Calculated properties

Task: estimate the HSE06 result for a neutral Ga vacancy (site 3 of 4) in Ga3AsSb2 [Pmm2] (24-atom cell, from the pure elements) (remark: doubtful: it includes the strain energy of another functional's geometry).
Answer: formation energy 3.32 eV

Q: What does PET-OMat-S (machine-learned potential) give for a neutral Fe-on-Al antisite defect (14-fold site) in monoclinic ZrFe₄Al₈ [C2/m, No. 12] (supercell size: 26 atoms, reference: pure elements)?
A: The formation energy is 0.62 eV.

Q: What does SOGGA give for a neutral Si-on-Mg antisite defect in cubic MgRuCoSi [F4̄3m, No. 216] (supercell size: 32 atoms, reference: pure elements)?
A: The formation energy is -2.58 eV.

Task: estimate the HSE06 result for a neutral vacant Pt site in triclinic Sr₂CaPt₆PdB₂ [P1̄, No. 2] (supercell size: 36 atoms, reference: pure elements) (remark: doubtful: it includes the strain energy of another functional's geometry).
Answer: formation energy 2.55 eV